DFT results

According to r2SCAN, the (111) surface of Cs2NaGdHF5 in Amm2 has a surface energy per unit area of 0.36 J m⁻².
At the r2SCAN level, RbCuPtS3 in P-31m shows a G of 29 GPa and a Young's modulus (Y) of 75 GPa.